Calculated properties

* orthorhombic TiY2O5, F incorporated on the O sublattice, 4c position, (x, y, z) = (0.49, 0.25, 0.11): r2SCAN with HSE06 band edges (remark: further charges may be stable) photoluminescence linewidth at 300 K for recombination of a valence-band hole with the defect in charge state 0 0.67 eV
* C2H5CuO4P [P2_1/c]: r2SCAN+rVV10 energy above the convex hull 179 meV per atom, E_coh 4.43 eV/atom, mass density 2.39 g/cm^3
* chalcopyrite ZnSiAs2 [I-42d], native As interstitial: r2SCAN with HSE06 band edges no. of unpaired e⁻ (charge +1) 0.00, no. of unpaired e⁻ (charge 0) 1, no. of unpaired e⁻ (charge -1) 0.00
* NbTa3Ti [C2/m], (100)-oriented surface, TaNb-terminated, with TiTa beneath: r²SCAN work function φ 3.93 eV